Simulation summary

r²SCAN+SOC predicts that CaYBiSe4 (space group P2/m, monoclinic) has a Seebeck coefficient at zero doping and 600 K with 1/τ(E) ∝ DOS(E) of -244 μV/K and a Seebeck coefficient at zero doping and 900 K with 1/τ(E) ∝ DOS(E) of -438 μV/K. r²SCAN+SOC gives CsAuTe (space group Pmma, orthorhombic) a Seebeck coefficient at zero doping and 900 K with 1/τ(E) ∝ DOS(E) of -694 μV/K. r²SCAN+SOC predicts that RuSi2 (space group Cmce, orthorhombic) (remark: The undoped crystal's own electrons and holes change the coefficient by 10 μV/K or more up to 10¹⁸ per cm³ at 900 K, and the second set's often at heavier doping and lower temperature too. Those values hang on the gap, and on giving electrons and holes the same relaxation time. HSE06 gives these bands a gap of 1.13 eV) has a Seebeck coefficient at zero doping and 600 K with 1/τ(E) ∝ DOS(E) of 629 μV/K and a Seebeck coefficient at zero doping and 900 K with 1/τ(E) ∝ DOS(E) of 397 μV/K. r²SCAN+SOC predicts that HfS2 (space group R-3m, rhombohedral) (remark: The undoped crystal's own electrons and holes change the coefficient by 10 μV/K or more up to 10¹⁸ per cm³ at 900 K, and the second set's often at heavier doping and lower temperature too. Those values hang on the gap, and on giving electrons and holes the same relaxation time. r2SCAN usually makes a gap too narrow. HSE06 gives these bands a gap of 1.75 eV) has a Seebeck coefficient at zero doping and 600 K with 1/τ(E) ∝ DOS(E) of -602 μV/K and a Seebeck coefficient at zero doping and 900 K with 1/τ(E) ∝ DOS(E) of -368 μV/K. r²SCAN+SOC gives Ba2RhTeO6 (space group R-3m, rhombohedral) (remark: The undoped crystal's own electrons and holes change the coefficient by 10 μV/K or more up to 10¹⁸ per cm³ at 900 K, and the second set's often at heavier doping and lower temperature too. Those values hang on the gap, and on giving electrons and holes the same relaxation time. r2SCAN usually makes a gap too narrow. HSE06 gives these bands a gap of 1.47 eV) a Seebeck coefficient at zero doping and 600 K with 1/τ(E) ∝ DOS(E) of 696 μV/K and a Seebeck coefficient at zero doping and 900 K with 1/τ(E) ∝ DOS(E) of 467 μV/K. r²SCAN+SOC predicts that Ba2PCl (space group R-3m, rhombohedral) (remark: The undoped crystal's own electrons and holes change the coefficient by 10 μV/K or more up to 10¹⁸ per cm³ at 900 K, and the second set's often at heavier doping and lower temperature too. Those values hang on the gap, and on giving electrons and holes the same relaxation time. r2SCAN usually makes a gap too narrow. HSE06 gives these bands a gap of 1.81 eV) has a Seebeck coefficient at zero doping and 900 K with 1/τ(E) ∝ DOS(E) of -774 μV/K. r²SCAN+SOC predicts that Ba2CaGa2P4 (space group C2/m, monoclinic) (remark: The undoped crystal's own electrons and holes change the coefficient by 10 μV/K or more up to 10¹⁹ per cm³ at 600 K and up to 10²⁰ at 900 K, and the second set's often at heavier doping and lower temperature too. Those values, of which some even have their sign reversed, hang on the gap, and on giving electrons and holes the same relaxation time. r2SCAN usually makes a gap too narrow. HSE06 gives these bands a gap of 0.86 eV) has a Seebeck coefficient at zero doping and 300 K with 1/τ(E) ∝ DOS(E) of -782 μV/K, a Seebeck coefficient at zero doping and 600 K with 1/τ(E) ∝ DOS(E) of -409 μV/K and a Seebeck coefficient at zero doping and 900 K with 1/τ(E) ∝ DOS(E) of -296 μV/K. HSE06+SOC gives ZnRh2Se4 (space group Fd-3m, cubic) a Seebeck coefficient at zero doping and 600 K with 1/τ(E) ∝ DOS(E) of -955 μV/K and a Seebeck coefficient at zero doping and 900 K with 1/τ(E) ∝ DOS(E) of -639 μV/K. r²SCAN+SOC predicts that La2BiCuS5 (space group Pnma) (remark: The undoped crystal's own electrons and holes change the coefficient by 10 μV/K or more up to 10¹⁸ per cm³ at 900 K, and the second set's often at heavier doping and lower temperature too. Those values hang on the gap, and on giving electrons and holes the same relaxation time. r2SCAN usually makes a gap too narrow. HSE06 gives these bands a gap of 1.56 eV) has a Seebeck coefficient at zero doping and 600 K with 1/τ(E) ∝ DOS(E) of -294 μV/K and a Seebeck coefficient at zero doping and 900 K with 1/τ(E) ∝ DOS(E) of -358 μV/K. r²SCAN+SOC gives AgAsSe2 (space group R-3m, rhombohedral) (remark: The undoped crystal's own electrons and holes change the coefficient by 10 μV/K or more up to 10¹⁹ per cm³ at 300 K, up to 10²⁰ at 600 K and up to 10²⁰ at 900 K, and the second set's often at heavier doping and lower temperature too. Those values, of which some even have their sign reversed, hang on the gap, and on giving electrons and holes the same relaxation time. r2SCAN usually makes a gap too narrow. HSE06 gives these bands a gap of 0.36 eV) a Seebeck coefficient at zero doping and 300 K with 1/τ(E) ∝ DOS(E) of -131 μV/K, a Seebeck coefficient at zero doping and 600 K with 1/τ(E) ∝ DOS(E) of -108 μV/K and a Seebeck coefficient at zero doping and 900 K with 1/τ(E) ∝ DOS(E) of -92 μV/K. HSE06+SOC gives GaAs (space group P4_2/mnm, tetragonal) a Seebeck coefficient at zero doping and 600 K with 1/τ(E) ∝ DOS(E) of -715 μV/K and a Seebeck coefficient at zero doping and 900 K with 1/τ(E) ∝ DOS(E) of -536 μV/K. HSE06+SOC predicts that In2SnTe4 (space group I-4) has a Seebeck coefficient at zero doping and 600 K with 1/τ(E) ∝ DOS(E) of -537 μV/K and a Seebeck coefficient at zero doping and 900 K with 1/τ(E) ∝ DOS(E) of -362 μV/K. r²SCAN+SOC gives HgIn2Se4 (space group I-4) (remark: The undoped crystal's own electrons and holes change the coefficient by 10 μV/K or more up to 10¹⁸ per cm³ at 900 K, and the second set's often at heavier doping and lower temperature too. Those values hang on the gap, and on giving electrons and holes the same relaxation time. r2SCAN usually makes a gap too narrow. HSE06 gives these bands a gap of 1.33 eV) a Seebeck coefficient at zero doping and 600 K with 1/τ(E) ∝ DOS(E) of -780 μV/K and a Seebeck coefficient at zero doping and 900 K with 1/τ(E) ∝ DOS(E) of -515 μV/K. r²SCAN+SOC gives TiMo2Se4S2 (space group P3m1, trigonal) (remark: The undoped crystal's own electrons and holes change the coefficient by 10 μV/K or more up to 10²⁰ per cm³ at 300 K, up to 10²⁰ at 600 K and up to 10²¹ at 900 K, and the second set's often at heavier doping and lower temperature too. Those values, of which some even have their sign reversed, hang on the overlap, and on giving electrons and holes the same relaxation time. r2SCAN can close a real gap. HSE06 gives these bands a gap of 0.05 eV) a Seebeck coefficient at zero doping and 300 K with 1/τ(E) ∝ DOS(E) of 89 μV/K, a Seebeck coefficient at zero doping and 600 K with 1/τ(E) ∝ DOS(E) of 57 μV/K and a Seebeck coefficient at zero doping and 900 K with 1/τ(E) ∝ DOS(E) of 49 μV/K. HSE06+SOC gives SbAsSe3 (space group P21/m) a Seebeck coefficient at zero doping and 300 K with 1/τ(E) ∝ DOS(E) of -869 μV/K, a Seebeck coefficient at zero doping and 600 K with 1/τ(E) ∝ DOS(E) of -427 μV/K and a Seebeck coefficient at zero doping and 900 K with 1/τ(E) ∝ DOS(E) of -274 μV/K. HSE06+SOC gives ZrS3 (space group Cmcm) a Seebeck coefficient at zero doping and 900 K with 1/τ(E) ∝ DOS(E) of -866 μV/K.